Simulation summary

B2 Hf2 In1 (Cmmm) by PET-MAD-S 1.6 (machine-learned potential) (remark: doubtful: it relaxed to a cell whose proportions differ from the given one's by over 8%) → volume 15.2 A^3/atom
As1 Se2 (C2/m) by r²SCAN+D4 → volume 25.8 A^3/atom
Ba2NF (R-3m), at 8 GPa by LDA → volume 19.5 A^3/atom
Au2 Ge1 S4 Zn1 (I-42m) by r²SCAN50 → volume 20.9 A^3/atom
Au3 Cu5 (Cmmm) by GGA-PBEsol → volume 13.6 A^3/atom
Cs1 Na2 O6 Rb1 Ti2 (Amm2) by GGA-PBEsol → volume 15.2 A^3/atom
Al4 At4 Se1 Te3 (P1), at 2 GPa by rVV10 → volume 33.4 A^3/atom
Ga1 In1 S3 (Cmc21) by rVV10 → volume 23.1 A^3/atom
Br1 Cl1 (Cmcm), -1% biaxial strain in the (100) plane by HSE06+D3 → volume 32.3 A^3/atom
Al1 As2 Ga2 P1 (P3m1), -0.75% biaxial strain in the (0001) plane by PET-OMat-S (machine-learned potential) → volume 22.5 A^3/atom
Ag1 B2 Cu1 S4 (I-4) by LDA → volume 14.4 A^3/atom
CaBi2ZrO6 (R3), at 1.5 GPa by r²SCAN+D3(BJ) → volume 14.6 A^3/atom
Al1 Hf1 Zr6 (P-6m2) by rev-vdW-DF2 → volume 21.8 A^3/atom
SnZrCl6 (R-3), +1.6% uniaxial strain along [0001] by LDA → volume 25.4 A^3/atom
V5Cu (Cmmm) by PET-MAD-S 1.6 (machine-learned potential) → volume 12.9 A^3/atom
As4 Co1 Zr2 (P-4m2) by r²SCAN → volume 17.9 A^3/atom